According to derived from AMSET without the carriers' screening of phonons (r²SCAN's bands fitted to HSE06's, with spin-orbit coupling), and from the phonons' Boltzmann equation (r²SCAN), SrZrN2 in R-3m (temperature: 300) has a peak n-type ZT at 300 K with the calculated lattice thermal conductivity of 0.09.
According to derived from AMSET without the carriers' screening of phonons (r²SCAN's bands fitted to HSE06's, with spin-orbit coupling), and from the phonons' Boltzmann equation (r²SCAN), Co4Ge3Sb6Te3 in R-3 (temperature: 300) has a peak n-type ZT at 300 K with the calculated lattice thermal conductivity of 0.31.